{"formula": "Sr₂SO", "sg": "Pmma, #51", "xc": "WC", "formation energy [eV atom⁻¹]": -2.47}
{"formula": "CuCd₅O₆", "sg": "P31m, #157", "xc": "r2SCAN", "formation energy [eV atom⁻¹]": -1.05}
{"formula": "CdPbF6", "sg": "R-3", "xc": "PBEsol", "formation energy [eV atom⁻¹]": -1.85}
{"formula": "Sc₃Cu₃SiSe₈", "sg": "P4̄, #81", "xc": "HSE06", "formation energy [eV atom⁻¹]": -1.04}